Simulation summary

Q: What does DFT-r2SCAN give for orthorhombic La<sub>2</sub>NiSi<sub>3</sub> (Fmmm)?
A: The average atomic basin volume of lanthanum from Bader analysis is 22.3 Å³, the average atomic basin volume of nickel from Bader analysis is 18.0 Å³ and the average atomic basin volume of silicon from Bader analysis is 21.4 Å³.